* Ge dangling bond back-bonded to three Ge atoms near the GeO$_2$/Ge(001) interface, 1.5 Å into the Ge from interface 2, total charge +1, reaction: Ge-H + H on an anion → bare Ge + H2: HISS (remark: one path at one site in one model; the reactants have a lower arrangement; not checked against measurements) E(initial) w.r.t. isolated neutral DB + gas-phase H$_2$ + hole at E$_{VBM}$(Ge) -0.52 eV
* Ge dangling bond back-bonded to three Ge atoms near the Al$_2$O$_3$/Ge(001) interface, 0.6 Å into the Ge from interface 2, the lower (001) face of Ge against Al2O3, total charge +1, reaction: Ge-H + H in a bond of the channel → bare Ge + H2: DFT-HSE06 (remark: one path at one site in one model; an end point may not be fully relaxed; the path dips below its start; the reactants have a lower arrangement; not checked against measurements) E(initial) w.r.t. isolated neutral DB + gas-phase H$_2$ + hole at E$_{VBM}$(Ge) 0.50 eV
* Ge dangling bond back-bonded to three Ge atoms near the SiO$_2$/Ge(001) interface, 0.7 Å into the Ge from interface 1, total charge +1, reaction: Ge-H + H on an anion → bare Ge + H2: DFT-HSE06 (remark: one path at one site in one model; the reactants have a lower arrangement; not checked against measurements) E(initial) w.r.t. isolated neutral DB + gas-phase H$_2$ + hole at E$_{VBM}$(Ge) 0.08 eV